Within ωB97M-V/SMD//B3LYP-D4, the aqueous Si(OSiH₃)₂(OH)-OH + H₃PO₄ reaction (Si–O cleavage, SiO₂ cluster model) (3 further explicit waters, etchant at 1 mol/L, associative path) (remark: this method missed its lab check) is found to have an E_elec(PC) rel. to isolated reactants of -51.3 kJ/mol.